Calculated properties

ScTiIr, (001) film, about 8 Å thick (on the ordered crystal's own axes), with Y for the outermost Sc; PBEsol; net magnetic moment: 0.08 μB per atom
(110)-oriented tetragonal TaNb2Mn3 surface (space group P4/mmm), 8.6 Å film; AM05; net magnetic moment: 0.37 μB per atom
tetragonal Y3Co2Ni (space group P4/mmm); PBEsol; net magnetic moment: 0.14 μB per atom
(110)-oriented tetragonal MnSn4Te5 surface (space group I4), 13.8 Å film; EV93 (remark: not the ground state); net magnetic moment: 0.50 μB per atom
(010)-oriented orthorhombic Zr6FeCo5 surface (space group Cmmm), 6.7 Å film; r2SCAN; net magnetic moment: 0.25 μB per atom
tetragonal BaCoSi (space group P4/nmm); GAM; net magnetic moment: 0.10 μB per atom
MnPdNi (space group P-6m2); r2SCAN; net magnetic moment: 1.63 μB per atom
Mn2FeSn (space group F-43m), (110) surface, 6.3 Å film; HSE06; net magnetic moment: 2.85 μB per atom
CrAlSe3 (space group P21/m), sheet, 1 layer; HSE06; net magnetic moment: 0.60 μB per atom
monoclinic MnCo2Se6 (space group C2/m), sheet, 1 layer; MS-B86bl; net magnetic moment: 0.30 μB per atom
(11-20)-oriented rhombohedral Rh2Co5 surface (space group R-3m), 3.8 Å film; r2SCAN; net magnetic moment: 1.74 μB per atom
rhombohedral MnFe3Ni (space group R3m); r2SCAN; net magnetic moment: 2.27 μB per atom